{"formula": "KYGe₄", "sg": "R3̄m", "xc": "DFT (r2SCAN)", "E_hull (compound itself excluded from the hull) [meV/atom]": 12}
{"formula": "LaNbO₄", "sg": "I4₁/a", "xc": "DFT (r2SCAN)", "E_hull (compound itself excluded from the hull) [meV/atom]": -83}
{"formula": "NaPaXe₂Br₆", "sg": "Fm3̄m", "xc": "r²SCAN+rVV10", "E_hull (compound itself excluded from the hull) [meV/atom]": 26}
{"formula": "LaThB₂N₂", "sg": "Amm2", "xc": "DFT (r2SCAN)", "E_hull (compound itself excluded from the hull) [meV/atom]": 39, "density of states at the Fermi level [per eV per atom]": 0.19}